Calculated properties

DFT-PBEsol predicts that a (100) slab of orthorhombic ordered Sn<sub>0.5</sub>Ge<sub>0.5</sub>O<sub>2</sub> [Cmmm] (12.9 Å thick) has an electron affinity χ of 7.20 eV.

PET-OMAD-S (machine-learned potential) gives the (100) surface of PbSn4Se5 [I4/mmm] (8.5 Å film) an E<sub>surf</sub> of 0.30 J m⁻².

DFT (r2SCAN) gives the (100) surface of NiFe [Pmmn] (6.3 Å film) a work function Φ of 4.04 eV.

PBE+D3(BJ) gives a two-dimensional (2D) nanosheet of 2H-gallium monosulfide (1 layer thick) an average nearest-neighbor distance ⟨d<sub>NN</sub>⟩ of 2.343 angstrom, a z<sub>max</sub> − z<sub>min</sub> of the atomic positions of 4.641 angstrom and an a-axis lattice constant of 3.587 angstrom.